Computed values

At the r2SCAN+rVV10 level, the band of the Si-O stretch of OH bonded to Si (mixed with the motion of the slab's own bonds; one mode per cell) at the reacting site after the step O-H* + GaMe3 → O-GaMe2* + CH4 on α-cristobalite SiO2(101) surface with 4.9 single silanol groups per nm² (A_cell = 1.6 nm²) (remark: not checked against measurements; the product may have lower forms) shows an infrared intensity I_⊥ (per cell, field perpendicular to the surface plane) of 74 km/mol.

At the rev-vdW-DF2 level, the band of the twist of CH2 bonded to C and S (mixed with the rock of CH3 bonded to C; wag of CH2 bonded to C and S; one mode per cell) at the reacting site after the step OH* + EtSH → SEt* + H2O on hydroxylated monoclinic HfO2(-111), with 2.3 terminal OH and 2.3 bridging OH per nm² (1.3 nm² cell) (remark: not checked against measurements; the product may have lower forms) shows an infrared intensity I_⊥ (per cell, field perpendicular to the surface plane) of 0.8 km/mol.

At the r2SCAN+rVV10 level, the band of the antisymmetric N-H stretch of hydrogen-bonded NH2 bonded to Si (one mode per cell) at the reacting site after the step N-H* + MoCl5 → N-MoCl4* + HCl on β-Si3N4(0001) (NH2: 6.0 nm⁻², NH: 6.0 nm⁻²) (A_cell = 1.5 nm²) (remark: not checked against measurements; the product may have lower forms) shows an infrared intensity I_⊥ (per cell, field perpendicular to the surface plane) of 17 km/mol.

At the rev-vdW-DF2 level, the band of the Mo-Cl stretch of Cl bonded to Mo (mixed with the skeletal bend at Mo bonded to Cl and three O; one mode per cell) at the reacting site after the step O-H* + MoO2Cl2 → O-MoO2Cl* + HCl on Ge(100)-(2×1) surface made up of H–Ge–Ge–OH dimers with all OH groups on one side of the row (A_cell = 1.3 nm²) (remark: not checked against measurements; the product may have lower forms) shows an infrared intensity I_⊥ (per cell, field perpendicular to the surface plane) of 25 km/mol.

At the GGA-PBEsol level, the band of the scissor of GeH2 bonded to two Si (one mode per cell) at the reacting site before the step H* + H* → H2(g) (with both atoms from the first of two neighbouring top atoms that aren't dimerised (SiH-H and GeH-H); each site atom also has an outer H) on Si(001)-(2×1) surface covered with adsorbed hydrogen (A_cell = 2.4 nm²) (remark: not checked against measurements; rough, from few k-points) shows an infrared band strength per cell, summed over the two in-plane axes of 13 km/mol.

According to r2SCAN+rVV10, the band of the O-H stretch of hydrogen-bonded OH2 bonded to Al (the 2nd highest in wavenumber of 6 such; one mode per cell) on AlN(0001) with three OH and one H2O per four surface Al atoms (one adsorbate on each) (A_cell = 1.0 nm²) (remark: not checked against measurements; the slab has an unscreened polarization field; noisy force constants) has an infrared intensity I_⊥ (per cell, field perpendicular to the surface plane) of 5.1 km/mol.

According to r2SCAN+rVV10, the band of the bend of CH bonded to two C and Hf (the 2nd highest in wavenumber of 8 such; one mode per cell) at the reacting site after the step O-H* + Hf(MeCp)2Me(OMe) → O-Hf(MeCp)2(OMe)* + CH4 on hydroxylated α-Al2O3(0001) surface with 15.3 bridging OH groups per nm² (A_cell = 1.4 nm²) (remark: not checked against measurements; the product may have lower forms) has an infrared intensity I_⊥ (per cell, field perpendicular to the surface plane) of 0.3 km/mol.

At the rev-vdW-DF2 level, the band of the antisymmetric Hf-Cl stretch of Cl bonded to Hf (2 modes per cell) at the reacting site after the step HfCl4 → HfCl3* + Cl* on bare Cu(111) (0.9 nm² cell) (remark: not checked against measurements; the product may have lower forms) shows an infrared intensity I_⊥ (per cell, field perpendicular to the surface plane) of 0.0 km/mol.